DFT results

Crystal, Case, Method, Remark, log10 of the uptake selectivity for Si₃N₄ over SiO₂ (ratio of rates) at 250 °C, log10 of the uptake selectivity for Si₃N₄ over SiO₂ (ratio of rates) at 400 °C
"NH₂/NH-terminated a-Si₃N₄ (4.3 and 4.3 nm⁻², respectively) versus OH-terminated a-SiO₂ (4.1 nm⁻²)", "initial uptake of MoCl5 after the inhibitor acetylacetone (enol) (100 Pa; a layer with a one-molecule gap in each cell wherever it stays), precursor at 10 Pa", transition-state theory on rev-vdW-DF2//r²SCAN+rVV10 (no better than guessing on published processes), "this method missed its lab check on sticking probabilities; first steps on ideal surfaces, not a film's selectivity; one patch of a glass that a learned potential made; the slab has a lower form; this approach missed its lab check on selectivity; uptake on Si3N4 may be too high; uptake on SiO2 may be too low", 2.0, 2.0